Hf3S2Se2Te2, As substituting for Te in a sheet, 1 in 6 | PBEsol (remark: doubtful) | work function: 5.35 eV
tetragonal perovskite strontium hafnate, (100) slab, 11.4 Å thick film | PBEsol | ionization energy: 6.10 eV